DFT results

Q: What does GGA-PBE give for neutral Al on the In site (Al_In) (6-fold site) in ScIn2AlO6 (#8) (30-atom cell)?
A: The average outward displacement of the defect's nearest neighbors is -0.114 Å and the greatest distance moved by any host atom is 0.397 Å.

Q: What does PBE+D3(BJ) give for the neutral In vacancy (V_In) (site 1 of 2) in ε-indium monoselenide (32-atom cell)?
A: The average outward displacement of the defect's nearest neighbors is -0.741 Å and the greatest distance moved by any host atom is 1.348 Å.

Q: What does DFT-LDA give for neutral Ti on the Al site (Ti_Al) (next to 8 Al, 3 Nb and 1 Ti) in TiNbAl6 (#12) (24-atom cell)?
A: The average outward displacement of the defect's nearest neighbors is -0.007 Å and the greatest distance moved by any host atom is 0.035 Å.

Q: What does GGA-PBEsol give for neutral Ni on the Be site (Ni_Be) in Be4NiSi (#216) (24-atom cell)?
A: The average outward displacement of the defect's nearest neighbors is 0.036 Å and the greatest distance moved by any host atom is 0.111 Å.